Simulation summary

We ran HSE06 on the (100) face of MnCr<sub>2</sub>WO<sub>8</sub> (Cmmm, No. 65) (film 9.5 angstroms in thickness) (remark: not the ground state; doubtful: it includes the strain energy of another functional's geometry) and found that its γ<sub>surf</sub> is 1.37 J/m². We ran PBEsol on the (001) surface of TiTa (P4/nmm) (19.3 Å film) and found that its electron work function is 3.36 eV. We ran HSE06 on the (100) face of NiAuSn<sub>2</sub> (Pmmn, No. 59) (film 3.8 angstroms in thickness) and found that its calculated E<sub>gap</sub> is 0.00 eV. When a neutral Al-on-Y antisite (AlY) (next to 5 Al, 6 Y and 4 Zn) in Y<sub>3</sub>Zn<sub>2</sub>Al<sub>3</sub> (Cmcm, No. 63) (48-atom supercell, referenced to the pure elements) is calculated with r²SCAN+D3(BJ)-ATM, the ΔE<sub>f</sub> is 1.33 eV. We ran PET-OMat-S (machine-learned potential) on the (101) face of ordered Zr<sub>2</sub>Ge<sub>0.5</sub>Si<sub>0.5</sub> (P4/mcc, No. 124) (film 8.3 angstroms in thickness) and found that its γ<sub>surf</sub> is 1.81 J/m². We ran r²SCAN+D3(BJ) on the (10-10) surface of MgPtSn (P-62m) (17.2 Å film) and found that its γ<sub>surf</sub> is 1.46 J/m². When the (100) face of Ga<sub>4</sub>AlN<sub>3</sub>P<sub>2</sub> (C2, No. 5) (film 3.8 angstroms in thickness) is calculated with vdW-DF3-opt2, the EA is 4.82 eV. When Mg<sub>2</sub>PdIn (P4/mmm, No. 123) is calculated with HSE06, the calculated E<sub>gap</sub> is 0.00 eV. When a neutral Te-on-Ag antisite (TeAg) in AgAlSiTe<sub>4</sub> (I-4, No. 82) (35 atoms per supercell) is calculated with LDA, the net magnetic moment of the simulation cell (spin only) is 0.988 Bohr magnetons and the maximum site-projected spin moment is 0.207 Bohr magnetons. We ran HISS on a neutral vacancy on the Mo sublattice (VMo) in Mo<sub>3</sub>Ni<sub>2</sub>N (P4<sub>1</sub>32, No. 213) (24 atoms per supercell) and found that its density of states within about 0.4 eV of the Fermi energy is 0.486 states/eV per atom. When ordered CdS<sub>0.2</sub>Se<sub>0.8</sub> (I-4, No. 82) is calculated with r²SCAN+D3(BJ)-ATM, the electron effective mass m* is 0.10 m₀. When Al2SeSTe (Cc) is calculated with PBEsol, the polycrystalline shear modulus in the Voigt-Reuss-Hill approximation is 18.43 GPa, the isotropic Young's modulus in the Voigt–Reuss–Hill (VRH) scheme is 44.78 GPa, the frequency of the highest optical mode at Γ in the computed cell is 455.2 cm-1, the mixing enthalpy with respect to I41md Al<sub>2</sub>Se<sub>2</sub>Te and I41md Al<sub>2</sub>S<sub>2</sub>Te is 0.431 meV/atom, the Poisson's ratio (Voigt–Reuss–Hill average) is 0.215 and the longitudinal wave velocity of the polycrystalline aggregate is 3.709 km s⁻¹.